Calculated properties

CuTeSeBr (P2₁/c), temperature: 600, bands: hse06, carriers: holes, doping: 19 by perturbation theory (r²SCAN) -> high-frequency dielectric constant ε∞ used in the AMSET calculation 8.3
indium disilicate (P2₁/c), wavelength: 248, thickness: 2000, diameter: 80, bias: 5, gap: HSE06, bands: semilocal by a photodiode's simulation (drift-diffusion, with HSE06's gap and AMSET on r²SCAN's bands) -> photodetector bandwidth 0.30 GHz, quantum efficiency at a wavelength of 248 nm 70 %, bandwidth-efficiency product (BEP) 0.21 GHz, J_sat 97.5 A/cm²
MgZnSiO₄ (R3) by DFT-r2SCAN -> heat of formation -2.7 eV per atom
CaBiTe4 (P-3m1) by DFT-r2SCAN -> net magnetic moment μ 0.0 μ_B/atom
La₄LuBiV₆O₂₄ (C2), temperature: 300 by DFT-HSE06 -> phonon thermal conductivity in the direction of highest conductivity at 300 K from HSE06 Boltzmann transport calculations 1.79 W m⁻¹ K⁻¹, mean lattice contribution to the thermal conductivity at 300 K with all elements monoisotopic (Boltzmann equation, HSE06) 1.49 W m⁻¹ K⁻¹, relative contribution of four-phonon processes to the scattering of heat-carrying modes at 300 K, from the Boltzmann transport equation with HSE06 10.0 %, HSE06 BTE mean free path Λ50 at 50% thermal conductivity accumulation at 300 K 6.2 nm, BTE-calculated a-axis lattice thermal conductivity κL at T = 300 K at the HSE06 level 1.79 W m⁻¹ K⁻¹, lattice contribution to the thermal conductivity along b at 300 K (Boltzmann transport, HSE06 hybrid functional) 1.29 W m⁻¹ K⁻¹
silicon disulfide (I-42d), temperature: 300 by DFT-r2SCAN -> c-axis phonon thermal conductivity κph at T = 300 K (Boltzmann transport equation, r²SCAN meta-GGA) 6.80 W m⁻¹ K⁻¹
NaCuAl₂Te₄ (I-4) by r²SCAN+rVV10 -> density 4.48 g/cm^3, signed distance to the hull of all other phases (positive above) 61 meV atom⁻¹, cohesion energy 3.39 eV per atom
Cu₂HgTiTe₄ (P-42m), temperature: 300 by Boltzmann equation in PET-MAD, on a structure that the potential relaxed and DFT didn't -> relative coherence contribution to the lattice thermal conductivity at 300 K (BTE, machine-learned potential) 3.87 %, relative weight of the four-phonon channel in the scattering of phonons that carry heat, from MLIP-based Boltzmann transport at 300 K 28.5 %, phonon mean free path at 50% cumulative lattice thermal conductivity at 300 K (BTE, machine-learning potential) 45.3 nm, lattice thermal conductivity κa at 300 K (Boltzmann transport, ML potential) 1.40 W m⁻¹ K⁻¹, κ_lat along the b axis at 300 K from the phonon Boltzmann equation with a machine-learned potential 1.40 W m⁻¹ K⁻¹, κL,c(300 K) from MLIP + phonon BTE 1.05 W m⁻¹ K⁻¹
AlTi₃N₂ (P6₃/mmc) by DFT-r2SCAN -> net magnetic moment μ 0.0 μ_B/atom
(001) tungsten digermanide surface (I4/mmm) by DFT-r2SCAN -> work function φ 4.6 eV
Na₇Sr₈Mg₉ (R-3m) by DFT-r2SCAN -> density 2.09 g/cm^3, signed distance to the hull of all other phases (positive above) 25 meV atom⁻¹, cohesion energy 1.59 eV per atom, N(EF) 0.66 per eV per atom
Sc₂₀Zr₇N₂₆ (R3m) by DFT-PBEsol -> bulk modulus 221 GPa
Rb₃Ba₂W₂O₈(AsO₄) (P2₁) by r²SCAN0 -> volume 21 Å3/atom
LiInPb₂ (P4/mmm) by DFT-r2SCAN -> shear modulus of elasticity 12 GPa, Young's modulus (Y) 32 GPa
(001) Cs₃AsTe₄ surface (Pnma) by DFT-r2SCAN -> ionization potential (IP) 4.2 eV
AlRhO₃ (R3c) by DFT-r2SCAN -> bulk modulus 247 GPa
BeSiPON₃ (P2₁/m) by DFT-r2SCAN -> shear modulus of elasticity 123 GPa, Young's modulus (Y) 312 GPa
HfTeO4 (Pca21) by r²SCAN, of the electrons alone, at long wavelengths -> double refraction 0.152, refractive index 2.205
(101) RuSi₂ surface (Cmce) by DFT-r2SCAN -> specific surface energy 1.7 J/m2
(001) CaSnW₂O₈ surface (C2) by r²SCAN+U -> specific surface energy 0.6 J/m2
(10-13) ScTaN₂ surface (P6₃/mmc) by DFT-r2SCAN -> specific surface energy 2.6 J/m2
spinel magnesium cobaltite, temperature: 300 by DFT-r2SCAN -> κL along the highest-κ direction at 300 K (r2SCAN, BTE) 64.19 W m⁻¹ K⁻¹, r2SCAN-BTE orientationally averaged lattice thermal conductivity at 300 K in the isotopically pure limit 64.95 W m⁻¹ K⁻¹, fractional four-phonon contribution to the inverse lifetime of heat-carrying phonons at 300 K from Boltzmann transport theory at the r2SCAN level 2.1 %, mean free path above which phonons carry half of the heat at 300 K (Boltzmann transport, r²SCAN) 195.5 nm, lattice thermal conductivity along the a axis at 300 K from the Boltzmann transport equation with r2SCAN 64.19 W m⁻¹ K⁻¹, κL along b at 300 K (r2SCAN, phonon BTE) 64.19 W m⁻¹ K⁻¹
RhSn3 (Cmce) by phonons alone in r²SCAN, at 300 K -> r2SCAN electron mean free path at 300 K 8.7 nm
TlInF₆ (P1) by DFT-r2SCAN -> volume 13 Å3/atom
ReNiB (Pnma) by Meep, on r²SCAN -> dense-line contrast of the mask 94.9 %, mask-induced best-focus difference between two pitches 6.5 nm
Ti4Al2CO (P-3m1) by DFT-r2SCAN -> 300 K resistivity of 8-nm-wide square nanowires from r2SCAN, corrected for spin-orbit interaction where applicable 42.0 uOhm cm, electron transport relaxation time τtr at 300 K (Drude model, r2SCAN, incl. any SOC correction) 16.7 fs, Ziman resistivity ρe-ph at T = 77 K (r²SCAN plus SOC correction, if any) 2.95 uOhm cm, Drude plasma frequency from r2SCAN, SOC-corrected where applicable 2.81 eV, relative increase in electron-phonon resistivity with temperature at 300 K in r²SCAN (spin-orbit correction included, if any) 0.424 % per K, resistivity along the most resistive direction divided by that along the least resistive (r²SCAN, any spin-orbit correction included) 5.17
nickel diphosphide (Pnnm) by phonons alone in r²SCAN, at 300 K -> r2SCAN electron mean free path at 300 K 27.2 nm
ordered Na₀.₅Li₀.₅Si₆C₆ (P3m1) by DFT-r2SCAN -> volume 11 Å3/atom
SrCa3Al4Si4 (P-6m2) by linear response in PBEsol -> λ 1.40
Mn₃ScO₆ (Ia-3) by r²SCAN with the gap of HSE06, with independent particles -> extinction coefficient κ of the film at a wavelength of 193 nm 1.13, 193 nm refractive index (RI) of the film 2.55
ScFeCo4Ga2 (I41/amd) by DFT-PBEsol -> density 8.28 g/cm^3, signed distance to the hull of all other phases (positive above) 13 meV atom⁻¹, N(EF) 0.41 per eV per atom
ordered ZnSb₀.₅As₀.₅ (P2₁2₁2₁) by r²SCAN+rVV10 -> density 6.31 g/cm^3, signed distance to the hull of all other phases (positive above) 43 meV atom⁻¹, cohesion energy 2.41 eV per atom